HF-induced Ti–N bond rupture in the oxidized titanium nitride surface model Ti(OH)₃-NHTi(OH)₃ under aqueous conditions, 3 further explicit waters, etchant at 1 mol/L, a path on which the metal first binds the new group / LC-ωPBE-D3(BJ)/SMD//B3LYP-D4 (remark: this method missed its lab check; includes the metal's uptake of water; the metal may hold too few waters; forms with a further bridge, which can be much lower, were left out) / G_rel of the reactant complex (RC) at 25 °C, with the infinitely separated reactants set to zero: -29.0 kJ mol⁻¹ / Gibbs free energy of the first transition state (Ti-F bond formation) relative to the separated reactants at 25 °C: -18.3 kJ mol⁻¹ / Gibbs free energy of the intermediate (bond intact, new non-water ligand on the metal) relative to the separated reactants at 25 °C: -46.5 kJ mol⁻¹ / ΔG‡(TS2) with respect to the separated reactants for Ti–N bond scission at 25 °C: -22.0 kJ mol⁻¹ / Gibbs free energy of the product complex relative to the separated reactants at 25 °C: -101.0 kJ mol⁻¹
Mo(110) (clean surface), tetrakis(dimethylamido)molybdenum adsorbed on a full inhibitor layer of (dimethylamino)trimethylsilane (bound by SiMe3(NMe2) → SiC5H14N* + ½ H2; 2.0 per nm²), 1.54 nm² cell, gas at 10 Pa / transition-state theory on optB88-vdW//r2SCAN+rVV10 (remark: not checked against measurements; with estimated vibrations) / log10(equilibrium coverage) of the molecularly adsorbed species at 250 °C, as a fraction of sites and with reactions neglected: -7.8
gaseous SnFI, name: fluoroiodotin / ωB97M-V without VV10//ωB97X-D3(BJ) / permanent dipole moment (PDM): 3.09 D
amorphous SiO2 with 4.1 OH per nm², reaction O-H* + WF6 → O-WF5* + HF at a full inhibitor layer of bis(dimethylamino)dimethylsilane (bound by SiMe2(NMe2)2 + H* → SiC4H12N* + C2H7N; 2.1 per nm²), less one molecule per cell,, 1.45 nm² cell, gas at 10 Pa / transition-state theory on HSE06-D3(BJ)//r2SCAN+rVV10 (remark: not checked against measurements; one patch of a glass that a learned potential made; the reference layer relaxed to a lower form; the slab has a lower form; with estimated vibrations) / log10 of the net rate per site in s⁻¹ at 250 °C, ignoring competing reactions: -6.5 / log10 of the net rate per site in s⁻¹ at 400 °C, ignoring competing reactions: -5.2 / log10 of the net rate per site in s⁻¹ at 550 °C, ignoring competing reactions: -4.3
one arsenic atom incorporated on the cobalt sublattice of CoSi₂ at 3.8 Å below the Co/Si-terminated (110) face / rev-vdW-DF2 (remark: this method missed its lab check on pure metals) / ΔE for host + AsH₃(g) → host with As replacing one Co + 3/2 H₂(g) + Co(s, ferromagnetic): 1.58 eV
post-reaction complex of the silylation InCl₃ + Si₂H₆ → In(SiH₃)Cl₂ + SiH₃Cl in the gas phase, singlet / ωB97X-D3(BJ) / interatomic distance R(In-Cl) for the bond cleaved during the reaction: 2.75 Å / Mayer bond index of the In-Cl bond that the reaction cleaves: 0.27 / d(Si–Si) of the breaking bond: 5.75 Å / Mayer bond order of the breaking Si–Si bond: 0.00 / In–Si separation for the bond created by the reaction: 2.52 Å / Mayer bond order (MBO) of the In–Si bond created during the reaction: 0.94
monoclinic Hf₀.₅Zr₀.₅O₂ (P21/c) alloyed with Ti at 6.25% of the metal sites, clamped to the polar phase's (001) plane at -3% biaxial strain, in its own lowest orientation, one quasi-random Hf15Zr15Ti2O64 cell / r2SCAN+rVV10 (remark: not checked against measurements) / shortest pseudocubic lattice parameter: 4.868 Å / middle pseudocubic lattice parameter: 5.086 Å / maximum pseudocubic lattice parameter: 5.375 Å
surface reaction HCOOH_ads → COOH_ads + H_ads on single-crystal W(110) / rev-vdW-DF2 (remark: this method missed its lab check) / activation barrier relative to the adsorbed reactant: 0.50 eV / apparent activation energy relative to the gas-phase reactant: -1.30 eV
N_O in amorphous In-Ga-Zn-O (In:Ga:Zn = 2:2:1), at an O site originally bonded to Ga at 1.83 Å, Zn at 1.99 Å, In at 2.18 Å / HISS (remark: a learned potential made the glass; not checked against measurements, and a related check on crystals missed; a single hole may be bound too weakly; one site in one model) / E_CBM - E(1+/0): 1.34 eV / E_CBM - E(0/1-): 1.01 eV / E(1+/0) - E_VBM: 1.99 eV / E(0/1-) - E_VBM: 2.32 eV
orthorhombic Mo₂C in Pbcn, Ni_{Mo} defect / PBEsol on r2SCAN geometries (remark: not checked against measurements) / heat of solution of nickel (references: bulk Ni and bulk Mo): 1.18 eV
Rh_5 cluster on the clean ZrN(100) surface, unreacted with the surface / DFT-PBEsol (remark: the same calculation in r2SCAN+rVV10 missed its lab check) / energy of the heaped or upright form less the flat-lying form: -0.88 eV
thermal atomic layer deposition of IrSi on the silicon-terminated IrSi(011) surface (lattice parameters b < a < c) from Ir(CH₂CHCH₂)(CO)₃ followed by SiCl₄ and then H₂, doses: 10 Pa for 2 s then 100 Pa for 10 s then 100 Pa for 10 s, with 5 s purges / a mean-field microkinetic model on optB88-vdW//rev-vdW-DF2 (worse than guessing on published processes) (remark: this model missed its lab check; growth from the precursor alone may be false; the model has no sink for the precursor's carbon, so any that stays limits growth; no growth of IrSi, with solid C favoured; that may be false, as this functional puts deposition too far uphill) / net Ir atom uptake per ALD cycle at 100 °C: 0.00 atoms/nm² / net Si atom uptake per ALD cycle at 100 °C: 0.00 atoms/nm²
gas-phase ligand exchange Sn(N(CH3)2)4 + AlH3 → SnH(N(CH3)2)3 + AlH2(N(CH3)2) / collision theory for hard spheres 5 Å across (remark: not checked against measurements; no saddle was found, and the real rate may be far lower; the pair may be trapped as a complex) / base-10 logarithm of an upper limit to the limiting high-pressure rate constant k∞ in cm³ molecule⁻¹ s⁻¹ at 100 °C: -9.4 / base-10 logarithm of an upper limit to the limiting high-pressure rate constant k∞ in cm³ molecule⁻¹ s⁻¹ at 200 °C: -9.3 / base-10 logarithm of an upper limit to the limiting high-pressure rate constant k∞ in cm³ molecule⁻¹ s⁻¹ at 300 °C: -9.3 / base-10 logarithm of an upper limit to the limiting high-pressure rate constant k∞ in cm³ molecule⁻¹ s⁻¹ at 400 °C: -9.2
W–O bond cleavage in WO₂(OH)-OWO₂OH (WO₃ cluster model) by HO₂⁻ in aqueous solution with the anion's O–O bond left intact, 3 further explicit waters, etchant at 1 mol/L, a path on which the metal first binds the new group / PBE0-D3(BJ)/SMD//B3LYP-D4 (remark: this method missed its lab check; in ωB97M-V/SMD it lies below a neighboring minimum, so is no barrier from that side; includes the metal's uptake of water; the metal may hold too few waters; forms with a further bridge, which can be much lower, were left out) / Gibbs free energy change from the isolated reactants to the second transition state (hydrogen transfer) at 25 °C: -91.2 kJ mol⁻¹ / Gibbs free energy of TS3 (W-O bond cleavage) relative to the separated reactants at 25 °C: -65.3 kJ mol⁻¹
W(110) (bare) against a-Si₃N₄ terminated by NH₂ at 4.3 per nm² and NH at 4.3 per nm², initial uptake of tetraisopropoxohafnium after the inhibitor bis(dimethylamino)dimethylsilane (100 Pa; a layer with a one-molecule gap in each cell wherever it stays), precursor at 10 Pa / transition-state theory on r2SCAN+rVV10 (no better than guessing on published processes) (remark: this method missed its lab check on sticking probabilities; first steps on ideal surfaces, not a film's selectivity; one patch of a glass that a learned potential made; the slab has a lower form; this approach missed its lab check on selectivity; uptake on W(110) may be too high) / log10(R_W(110)/R_Si₃N₄) for uptake at 150 °C: 0.0 / log10(R_W(110)/R_Si₃N₄) for uptake at 250 °C: 0.0 / log10(R_W(110)/R_Si₃N₄) for uptake at 350 °C: 0.5
surface reaction SiCl₂_ads → SiCl_ads + Cl_ads on Rh(111) with 15.9 × 10¹⁴ cm⁻² of preadsorbed Si, 1.01 nm² cell / r2SCAN+rVV10//rev-vdW-DF2 (remark: the same calculation in rev-vdW-DF2 missed its lab check on clean surfaces' barriers; the slab's lower magnetic state isn't used) / activation barrier relative to the adsorbed reactant: 0.35 eV / reverse reaction barrier with respect to separately adsorbed products: 0.35 eV / apparent activation energy relative to the gas-phase reactant: -1.88 eV / ΔEa,app (covered − clean), with gas-phase reference states: 1.98 eV